hexagonal Ru (P6_3/mmc), Cl adatom on the (0001) surface, Cl coordinated to 1 edge Ru at the A step (close-packed, square microfacet) of the unreconstructed stepped (01-19) surface, 10.5 Å mean terrace width, A/B steps alternating, 1 Cl every 8.1 Å along the step | PBEsol (remark: not checked against measurements; on a coarse k-mesh; may be a saddle) | site energy referenced to the most favourable position at the step: 0.51 eV